DFT results

formula	space group	theory	result
monoclinic LiSr3BiO6	#15	r2SCAN meta-GGA	average QTAIM atomic volume of Li 3.7 Å3; average QTAIM atomic volume of Sr 16.9 Å3; average QTAIM atomic volume of Bi 11.9 Å3; average QTAIM atomic volume of O 16.2 Å3
tetragonal La2Hf2O5Se2	#139	r2SCAN shifted to the HSE06 gap	ordinary index n_o at 589 nm (E ⊥ c) 2.38; n_c(589 nm) 2.34
BaReO4F	C2/m	r2SCAN meta-GGA	electron effective mass m_e* along the b direction 3.1 m₀; conduction-band effective mass at 8° from the a axis 3.1 m₀; electron effective mass along a direction 8° from the reciprocal axis c* 4.3 m₀
monoclinic Tl2AgSbCl6	#14	r2SCAN+rVV10	formation energy relative to the convex hull 11 meV per atom; cohesive energy (E_coh) 2.92 eV/atom; density 5.12 g/cc; formation energy with SOC -1.025 eV/atom
orthorhombic Ti2Ta2NbB6	#65	r2SCAN meta-GGA	bulk modulus B_0 271 GPa
orthorhombic In3Ga8Al3	#71	r2SCAN meta-GGA	worst-axis ρ_0λ 13.7 ×10⁻¹⁶ Ω m²
hexagonal Ag6AuSn	#187	r2SCAN meta-GGA	bare intraband plasma frequency ħω_p 5.74 eV; smallest principal value of unscreened ħω_p 5.24 eV; localised surface plasmon Q factor (−ε_1/ε_2) for 633 nm light 1.5; percentage of solar radiation absorbed by an opaque slab 20 %; visible transmittance T_vis at a film thickness of 10 nm 31 %; hyperbolic spectral bandwidth Δ(ħω) 0.00 eV
Mg3IrZn8	R3m	r2SCAN meta-GGA	hyperbolic spectral bandwidth Δ(ħω) 0.00 eV; avg. Im ε_inter for λ from 800 to 2500 nm 41
hexagonal Ti4InC2Te	#187	r2SCAN meta-GGA	L* 74; CIELAB red-green coordinate a* 4; yellowness (b*) 3; C* 5
orthorhombic ordered Ba0.5Ca0.5Pt5	#47	r2SCAN meta-GGA	plasma frequency ω_p 4.52 eV; rms electron group velocity at E_F 5.27 ×10⁵ m/s; electrical resistivity times electron MFP 13.5 ×10⁻¹⁶ Ω m²; minimum plasma energy ħω_p 4.16 eV; maximum Drude plasma frequency 5.14 eV; electrical resistivity times electron mean free path (ρ·λ) for transport along the best axis 9.98 ×10⁻¹⁶ Ω m²
tetragonal NbVGa2	#123	r2SCAN meta-GGA	L* 78; CIELAB red-green coordinate a* 6; yellowness (b*) 9; C* 10
Sr3Bi2O	Pbam	r2SCAN+rVV10	avg. Bader charge (Sr) 1.42 e; avg. Bader charge (Bi) -1.37 e; avg. Bader charge (O) -1.52 e